First-principles data

Within PBEsol on HSE06 geometries, In on C's site in C [Fd-3m] (charge +1, spin 1, about C3v symmetry, nucleus: C with 3 C at 1.50 Å and 1 In at 1.88 Å, 3.14 Å from the atom with the most spin) is found to have an isotropic ¹³C hyperfine coupling constant of -2.34 MHz, a dipolar ¹³C hyperfine coupling constant T (A∥ = a_iso + 2T) of -0.73 MHz and a site spin magnetisation (Voronoi-cell integration) of 0.008 electrons.
Within HSE06, Al on Ti's site next to F on O's site in anatase TiO2 [I41/amd] (charge +1, spin 1/2, about C1 symmetry, nucleus: Al with 5 O at 1.84 to 1.94 Å and 1 F at 1.90 Å, part of the defect, 1.94 Å from the atom with the most spin) (remark: a lower, rearranged state exists; the isotropic part lacks core polarization) is found to have a smallest-magnitude principal component of A(²⁷Al) of -14.2 MHz, an intermediate-magnitude principal component of A(²⁷Al) of -17.6 MHz and a principal ²⁷Al hyperfine coupling of largest magnitude of -17.7 MHz.